First-principles data

- 27R-SiC in R3m, uniaxial strain ∥ [11̄00]: -2.4%, transverse dimensions constant: DFT (PBEsol) conduction-band effective mass 0.39 m_e; vs observed: unstrained SiC (α, P63mc): electron mass 0.6 m_e (averaged effective mass)
- Hf1 S2 Se2 V1, freestanding sheet: PW91 average DOS within approximately ±0.2 eV of the Fermi level 0.474 states/eV per atom, DOS spin polarization near EF 83.62 %, maximum atom-resolved spin moment 1.359 Bohr magnetons
- Cd4 S2 Se1 Te1 in P1: DFT (r2SCAN) conduction-band effective mass 0.12 m_e
- TiNbWC3 in P3m1: DFT (PBEsol) average DOS within approximately ±0.2 eV of the Fermi level 0.367 states/eV per atom